{"formula": "H2 O2 Zn1", "case": "freestanding sheet", "xc": "HSE06@PBE", "electron affinity (EA) [eV]": 1.39}